HSE06 hybrid DFT predicts that Ni1 Pt1 Ta10 (C2/m, monoclinic) (remark: doubtful: the cell and its end members may not have kept one structure) has an energy of mixing from Ta5Pt and Ta5Ni in the Cmmm structure of -5.431 meV/atom.